DFT results

With DFT (r2SCAN), we obtain for Ni at the fcc Cu Σ19(331)[1-10] symmetric tilt grain boundary (solute on the Cu site 1.1 Å away from the interface plane, boundary area of 1.11 nm² per solute atom) (remark: this method missed its lab check) an energy change on moving the solute from a substitutional site in bulk Cu to the segregation site of 0.04 eV.

Calculations on Fe at the coincidence interface of Cu(111) with Ti-terminated TiN(111) (one solute atom per 0.66 nm², matched at 4:3 surface cells, rotated by 30°, TiN strained by -2.4% and -2.4%) with DFT (PBEsol) (remark: not checked against measurements; an idealized interface, with no sites tried inside the TiN) yield an E<sub>seg</sub>,min (from a bulk Cu substitutional site, negative if bound) of -0.38 eV.